Computed values

Cd7SSe2Te4 (space group Cm), In substituting for Cd (site 4 of 7), 1 in 14
functional: HSE06
remark: doubtful: it includes the strain energy of another functional's geometry
substitution energy: 1.0 eV

InGa3TeSe3 (space group P3m1, No. 156), substitutional I impurity at the Se site (site 2 of 3), 1 out of 12
functional: PBEsol+D3(BJ)
remark: doubtful: it includes the strain energy of another functional's geometry
substitution energy: 0.7 eV

ScAu3O6 (space group P-1, No. 2), substitutional Pt impurity at the Au site (site 1 of 3), 1 out of 9
functional: r2SCAN
substitution energy: -0.6 eV

YIrSi3 (space group I4mm, No. 107), substitutional Ga impurity at the Si site (5-fold site), 1 out of 15
functional: r2SCAN+D3(BJ)+SOC
remark: doubtful: it includes the strain energy of another functional's geometry
substitution energy: 0.3 eV

CrCoGe (space group P6_3/mmc, No. 194), substitutional Si impurity at the Ge site, 1 out of 12
functional: PBEsol
substitution energy: -0.7 eV

Hf3TaS7Se (space group P3m1, No. 156), substitutional Cl impurity at the S site (site 4 of 7), 1 out of 28
functional: rVV10
substitution energy: -0.7 eV

PbCd3S4 (space group Cm, No. 8), substitutional Se impurity at the S site (next to 3 Cd), 1 out of 16
functional: SevenNet-l3i5 (machine-learned potential)
substitution energy: 0.1 eV

Cd3Zn5S5Se3 (space group Cm, No. 8), substitutional Br impurity at the Se site (next to 2 Cd and 2 Zn), 1 out of 6
functional: PBEsol
substitution energy: 1.1 eV

4Hc-tantalum diselenide, substitutional W impurity at the Ta site (site 1 of 2), 1 out of 12
functional: HSE06+D3(BJ)
substitution energy: 1.1 eV

HfTa2Ge2 (space group P4/mbm, No. 127), substitutional Sb impurity at the Ge site, 1 out of 12
functional: PBEsol
substitution energy: 1.7 eV

V6W5Mo (space group C2/m), Ta substituting for W (site 2 of 3), 1 in 10
functional: PBEsol
substitution energy: 0.3 eV

delta-Al3Ni2 (space group P-3m1), Ge substituting for Ni, 1 in 12
functional: r2SCAN
substitution energy: 2.1 eV

Sr3SeTe2 (space group C2/m, No. 12), substitutional S impurity at the Se site, 1 out of 5
functional: LDA
remark: doubtful: it includes the strain energy of another functional's geometry
substitution energy: -0.2 eV

HfZrAg (space group P4/nmm, No. 129), substitutional Pb impurity at the Ag site, 1 out of 8
functional: r2SCAN
substitution energy: -0.1 eV

germanium(IV) sulfide (space group I-42d, No. 122), substitutional vanadium impurity at the Ge site, 1 out of 16
functional: SevenNet-0 (machine-learned potential)
substitution energy: -1.2 eV

1T-hafnium diselenide, substitutional La impurity at the Hf site, 1 out of 9
functional: r2SCAN+rVV10
remark: doubtful: it includes the strain energy of another functional's geometry
substitution energy: 0.4 eV

C15 TaV2 (space group Fd-3m), Mn substituting for V, 1 in 16
functional: r2SCAN
substitution energy: -0.7 eV

InGa5Se2S4 (space group Cm, No. 8), substitutional Cl impurity at the Se site (site 2 of 2), 1 out of 6
functional: r2SCAN+D4
remark: doubtful: it includes the strain energy of another functional's geometry
substitution energy: 1.2 eV

VSb2Se4 (space group P-1, No. 2), substitutional Mo impurity at the vanadium site (site 1 of 2), 1 out of 4
functional: vdW-DF-C09
remark: doubtful: it includes the strain energy of another functional's geometry
substitution energy: 1.7 eV

Y2Ir4NiGa3 (space group C222, No. 21), substitutional Ge impurity at the Ga site (4-fold site), 1 out of 9
functional: PBEsol
substitution energy: -0.1 eV

LiFeO3 (space group R-3, No. 148), substitutional Mn impurity at the Fe site, 1 out of 8
functional: mBEEF
remark: doubtful: it includes the strain energy of another functional's geometry
substitution energy: -1.0 eV

RbTe (space group Pbam, No. 55), substitutional Sr impurity at the Rb site, 1 out of 16
functional: PBEsol
substitution energy: -0.5 eV

Ca2Y3S6 (space group C2/m, No. 12), substitutional Cl impurity at the S site (site 2 of 2), 1 out of 18
functional: PBEsol
substitution energy: 0.6 eV

Ba2In5Al3 (space group C222, No. 21), substitutional Ga impurity at the Al site (5-fold site), 1 out of 9
functional: r2SCAN
substitution energy: -0.3 eV